Computed values

Within PBE, YGaAlN3 in Imm2 is found to have a mean electron mass of 0.18 m_e. Within r2SCAN+rVV10, TaVO5 in Pm (at 3 GPa) (remark: doubtful) is found to have a mean electron mass of 1.46 m_e.